Simulation summary

r2SCAN predicts that Zn-Hf co-doped wurtzite GaN with 12.5% Zn and 12.5% Hf on the cation sites (cell and ions relaxed to zero stress, single Ga$_{36}$Zn$_{6}$Hf$_{6}$N$_{48}$ SQS cell) (remark: the same calculation in r2SCAN+rVV10 missed its lab check) has a basal-plane high-frequency permittivity ε$_{∞}$,11, 3 ∥ c of 5.77 and an out-of-plane optical dielectric constant (parallel to c) of 6.02.